Calculated properties

1. intermetallic Ti₄MoCo₃ (P4/mmm): PET-OMat-S (machine-learned potential) Hill shear modulus 52.46 GPa, modulus of elasticity (Hill average) 141.9 GPa, C11 235.4 GPa, C12 154.1 GPa, C13 107.4 GPa, C33 244.1 GPa
2. B₅PAs₂Sb₂ (Imm2): PET-OMat-S (machine-learned potential) Hill shear modulus 98.86 GPa, modulus of elasticity (Hill average) 231.3 GPa, νH 0.170, hardness (Vickers, empirical estimate) 14.93 GPa, aggregate compressional wave velocity VP 6.893 km/s, polycrystalline transverse sound velocity 4.348 km/s
3. KSeO₄ (P-1): MACE-MPA-0 (machine-learned potential) Hill shear modulus 8.36 GPa, modulus of elasticity (Hill average) 21.46 GPa, frequency of the highest optical mode at Γ in the computed cell 838.8 cm-1, νH 0.283, aggregate compressional wave velocity VP 3.177 km/s, polycrystalline transverse sound velocity 1.746 km/s
4. ordered BeGeP₁.₅Sb₀.₅ (C2): r2SCAN Hill shear modulus 61.34 GPa, modulus of elasticity (Hill average) 146.8 GPa, νH 0.197, aggregate compressional wave velocity VP 6.311 km/s, polycrystalline transverse sound velocity 3.878 km/s, Debye temperature from elastic constants 475.5 K
5. intermetallic Cd₄Au₄InSn₃ (P-43m): PET-OMat-S (machine-learned potential) Hill shear modulus 11.18 GPa, modulus of elasticity (Hill average) 31.67 GPa, frequency of the highest optical mode at Γ in the computed cell 138.3 cm-1, CdAuSn–CdAuIn mixing energy (F-43m endmembers as reference) -0.119 meV atom⁻¹, νH 0.417, aggregate compressional wave velocity VP 2.828 km/s
6. Mg5AuZn2 (I4/mcm): PET-OMAD-S (machine-learned potential) Hill shear modulus 26.75 GPa, modulus of elasticity (Hill average) 68.43 GPa, C11 88.13 GPa, C12 46.58 GPa, C13 35.55 GPa, C33 63.75 GPa
7. CdAl₄Sb₄S (R3m): SevenNet-0 (machine-learned potential) Hill shear modulus 16.78 GPa, modulus of elasticity (Hill average) 45.10 GPa, C11 71.83 GPa, C12 36.34 GPa, C13 34.58 GPa, C33 77.88 GPa
8. ordered In₀.₇₅Ga₀.₂₅As₀.₂₅P₀.₂₅Sb₀.₅ (Amm2): r2SCAN Hill shear modulus 27.71 GPa, modulus of elasticity (Hill average) 70.83 GPa, In₃GaAs₂Sb₂–In₃GaP₂Sb₂ mixing energy (Amm2 endmembers as reference) 11.48 meV atom⁻¹, νH 0.278, hardness (Vickers, empirical estimate) 4.184 GPa, aggregate compressional wave velocity VP 4.097 km/s